Formula; Space group; Functional; Remark; Result
WMoRuNi; Pmm2, no. 25; PBEsol; -; "Poisson's ratio (Voigt–Reuss–Hill average) 0.331; longitudinal wave velocity of the polycrystalline aggregate 5.770 km/s; polycrystalline transverse sound velocity 2.897 km/s; Debye temperature derived from elastic moduli 404.3 K"
V3CuN; Pm-3m; SOGGA11; -; "Poisson's ratio (Voigt–Reuss–Hill average) 0.328; longitudinal wave velocity of the polycrystalline aggregate 7.026 km/s; polycrystalline transverse sound velocity 3.553 km/s; Debye temperature derived from elastic moduli 514.3 K"
MgGaBi; F-43m, no. 216; LDA; -; Poisson's ratio (Voigt–Reuss–Hill average) 0.395
AlSc2In; Pmmm, no. 47; PBEsol; -; "Poisson's ratio (Voigt–Reuss–Hill average) 0.258; longitudinal wave velocity of the polycrystalline aggregate 5.371 km/s; polycrystalline transverse sound velocity 3.068 km/s; Debye temperature derived from elastic moduli 372.6 K"
ZrFe5; F-43m, no. 216; EAM (force field); -; "Poisson's ratio (Voigt–Reuss–Hill average) 0.311; longitudinal wave velocity of the polycrystalline aggregate 6.308 km/s; polycrystalline transverse sound velocity 3.302 km/s; Debye temperature derived from elastic moduli 471.6 K"
half-Heusler LiCaP; -; LDA; -; "Poisson's ratio (Voigt–Reuss–Hill average) 0.306; longitudinal wave velocity of the polycrystalline aggregate 6.137 km/s; polycrystalline transverse sound velocity 3.247 km/s; Debye temperature derived from elastic moduli 388.8 K"
YRhAuIn; Pmmm; PBEsol; -; "Poisson's ratio (Voigt–Reuss–Hill average) 0.376; longitudinal wave velocity of the polycrystalline aggregate 3.878 km/s; polycrystalline transverse sound velocity 1.731 km/s; Debye temperature derived from elastic moduli 217.4 K"
Sr2NiCuAs2; P-6m2, no. 187; PBEsol; -; "Poisson's ratio (Voigt–Reuss–Hill average) 0.255; longitudinal wave velocity of the polycrystalline aggregate 4.651 km/s; polycrystalline transverse sound velocity 2.667 km/s; Debye temperature derived from elastic moduli 318.1 K"
TiAgCu4; F-43m, no. 216; HSE06; -; "Poisson's ratio (Voigt–Reuss–Hill average) 0.293; longitudinal wave velocity of the polycrystalline aggregate 5.095 km/s; polycrystalline transverse sound velocity 2.756 km/s; Debye temperature derived from elastic moduli 384.7 K"
NbIrPb; F-43m, no. 216; r2SCAN; -; "Poisson's ratio (Voigt–Reuss–Hill average) 0.344; longitudinal wave velocity of the polycrystalline aggregate 4.396 km/s; polycrystalline transverse sound velocity 2.145 km/s; Debye temperature derived from elastic moduli 261.1 K"
Ca2AuP; Fm-3m, no. 225; LDA; -; "Poisson's ratio (Voigt–Reuss–Hill average) 0.263; longitudinal wave velocity of the polycrystalline aggregate 4.430 km/s; polycrystalline transverse sound velocity 2.512 km/s; Debye temperature derived from elastic moduli 300.8 K"
V3PtN; Pm-3m, no. 221; LDA; -; "Poisson's ratio (Voigt–Reuss–Hill average) 0.283; longitudinal wave velocity of the polycrystalline aggregate 6.771 km/s; polycrystalline transverse sound velocity 3.723 km/s; Debye temperature derived from elastic moduli 547.3 K"
InF3; R-3c, no. 167; PBEsol; doubtful; Poisson's ratio (Voigt–Reuss–Hill average) 0.059
GaSnO2; R-3m, no. 166; PBEsol; -; "Poisson's ratio (Voigt–Reuss–Hill average) 0.323; longitudinal wave velocity of the polycrystalline aggregate 5.568 km/s; polycrystalline transverse sound velocity 2.850 km/s; Debye temperature derived from elastic moduli 401.3 K"
rock-salt ScP; -; LDA; -; "Poisson's ratio (Voigt–Reuss–Hill average) 0.241; longitudinal wave velocity of the polycrystalline aggregate 7.530 km/s; polycrystalline transverse sound velocity 4.398 km/s; Debye temperature derived from elastic moduli 557.5 K"
MgSnF6; Fm-3m, no. 225; PBEsol; -; "Poisson's ratio (Voigt–Reuss–Hill average) 0.289; longitudinal wave velocity of the polycrystalline aggregate 6.052 km/s; polycrystalline transverse sound velocity 3.295 km/s; Debye temperature derived from elastic moduli 439.2 K"
ZrTi2C; Cmmm, no. 65; PBEsol; -; "Poisson's ratio (Voigt–Reuss–Hill average) 0.285; longitudinal wave velocity of the polycrystalline aggregate 6.390 km/s; polycrystalline transverse sound velocity 3.501 km/s; Debye temperature derived from elastic moduli 466.8 K"
antiperovskite La3AlN; Pm-3m; PBEsol; -; "Poisson's ratio (Voigt–Reuss–Hill average) 0.238; longitudinal wave velocity of the polycrystalline aggregate 4.715 km/s; polycrystalline transverse sound velocity 2.763 km/s; Debye temperature derived from elastic moduli 310.0 K"
Sr2ScAlO6; Fm-3m, no. 225; r2SCAN; -; "Poisson's ratio (Voigt–Reuss–Hill average) 0.295; longitudinal wave velocity of the polycrystalline aggregate 7.292 km/s; polycrystalline transverse sound velocity 3.930 km/s; Debye temperature derived from elastic moduli 565.9 K"
Rh6SnSb; Fm-3m, no. 225; PBEsol; -; "Poisson's ratio (Voigt–Reuss–Hill average) 0.318; longitudinal wave velocity of the polycrystalline aggregate 5.507 km/s; polycrystalline transverse sound velocity 2.844 km/s; Debye temperature derived from elastic moduli 385.3 K"
rock-salt NaH; -; PBEsol; -; "Poisson's ratio (Voigt–Reuss–Hill average) 0.171; longitudinal wave velocity of the polycrystalline aggregate 5.948 km/s; polycrystalline transverse sound velocity 3.748 km/s; Debye temperature derived from elastic moduli 512.2 K"
KNa2Sb; Fm-3m; PBEsol; -; "Poisson's ratio (Voigt–Reuss–Hill average) 0.225; longitudinal wave velocity of the polycrystalline aggregate 3.587 km/s; polycrystalline transverse sound velocity 2.137 km/s; Debye temperature derived from elastic moduli 230.9 K"
SrCaAuSb; F-43m, no. 216; N12; -; "Poisson's ratio (Voigt–Reuss–Hill average) 0.239; longitudinal wave velocity of the polycrystalline aggregate 3.425 km/s; polycrystalline transverse sound velocity 2.005 km/s; Debye temperature derived from elastic moduli 219.2 K"
half-Heusler ZrIrAs; F-43m; r2SCAN; -; "Poisson's ratio (Voigt–Reuss–Hill average) 0.325; longitudinal wave velocity of the polycrystalline aggregate 5.023 km/s; polycrystalline transverse sound velocity 2.561 km/s; Debye temperature derived from elastic moduli 319.2 K"